DFT results

When AlH(CH<sub>3</sub>)<sub>2</sub>I* → Al(CH<sub>3</sub>)<sub>2</sub>I* + H* on θ-CuAl<sub>2</sub>(101) (Al/Cu-terminated) is calculated with rev-vdW-DF2 (remark: this method missed its lab check; a bond is so stretched that an adsorbate may be little more than its pieces; the barrier may be far too high, as the path may not begin at the reactant's lowest pose; the path may not begin at the reactant's pose; no saddle was found on the path), the energy of the proposed path's top above the adsorbed reactant is 0.34 eV.
We ran optB88-vdW//rev-vdW-DF2 on the reaction HCl* → Cl* + H* on Si-terminated Mo<sub>3</sub>Si(110) precovered with 11.8 N per nm² (periodic surface cell of 1.35 square nanometres) (remark: the same calculation in rev-vdW-DF2 missed its lab check on clean surfaces' barriers; the surface itself rearranges; the layer rearranges into a lower form than its reference; an adsorbed state may be short-lived; the layer has a lower arrangement that the search missed; counts from the reactant's rearranged layer; the top may be too high, as its layer is in a higher form than the reactant's; may include a further rebuilding of the surface; the barrier may be far too high, as the top wasn't joined to the reactant; no saddle, as the path falls straight to the products) and found that its energy of the proposed path's top above the adsorbed reactant is 0.53 eV.
We ran rev-vdW-DF2 on the reaction Ni(CH2CHCH2)(Cp)* → Ni(Cp)* + CH2CHCH2* on Ni-terminated δ-Ni2Si(100) (axes b < a < c) precovered with 1.9 CH2CHCH2 per nm² (periodic surface cell of 1.05 square nanometres) (remark: this method missed its lab check on clean surfaces' barriers; the layer rearranges into a higher form than its reference, and a lower one may exist; an adsorbate's ring lies on the surface, and has nearly left its metal; no saddle was found on the path) and found that its energy of the proposed path's top above the adsorbed reactant is 0.61 eV.
When SiHF<sub>2</sub>* dissociation to SiF<sub>2</sub>* + H* at the (100) surface of rhodium is calculated with r²SCAN+rVV10//rev-vdW-DF2 (remark: the same calculation in rev-vdW-DF2 missed its lab check; no saddle was found on the path), the energy of the proposed path's top above the adsorbed reactant is 0.00 eV.
When the dissociation of adsorbed O<sub>3</sub> to adsorbed O<sub>2</sub> and O on Ir(111) with 1.9 preadsorbed acetylacetonate ligands per nm² (1.61 nm² cell, acac: acetylacetonate) is calculated with optB88-vdW//rev-vdW-DF2 (remark: the same calculation in rev-vdW-DF2 missed its lab check on clean surfaces' barriers; an adsorbed state may be short-lived; it may split as it lands; no saddle was found on the path), the energy of the proposed path's top above the adsorbed reactant is 0.00 eV.
We ran optB88-vdW//rev-vdW-DF2 on transfer of a CH<sub>3</sub>CH(CH<sub>2</sub>)CH<sub>3</sub> ligand from adsorbed Al(CH<sub>3</sub>CH(CH<sub>2</sub>)CH<sub>3</sub>)2(EtCp) to the Al-terminated NiAl(100) surface, leaving Al(CH<sub>3</sub>CH(CH<sub>2</sub>)CH<sub>3</sub>)(EtCp)* (remark: the same calculation in rev-vdW-DF2 missed its lab check; a bond is so stretched that an adsorbate may be little more than its pieces; an adsorbate's ring lies on the surface, and has nearly left its metal; no saddle was found on the path) and found that its energy of the proposed path's top above the adsorbed reactant is 0.08 eV.
When the dissociation of adsorbed SiC(CH<sub>3</sub>)(NCH<sub>3</sub>)<sub>2</sub> into adsorbed N,N'-dimethylacetamidinate and Si on Co(0001) (Me-amd: N,N'-dimethylacetamidinate) is calculated with rev-vdW-DF2 (remark: this method missed its lab check; no saddle was found on the path), the energy of the proposed path's top above the adsorbed reactant is 0.00 eV.
When the reaction SiH3I* → SiH2I* + H* on Si-terminated Mo5Si3(110) is calculated with rev-vdW-DF2 (remark: this method missed its lab check; it probably has a faster way to split; no saddle, as the path falls straight to the products), the energy of the proposed path's top above the adsorbed reactant is 0.16 eV and the energy of the proposed path's top relative to the gas-phase reactant is -1.25 eV.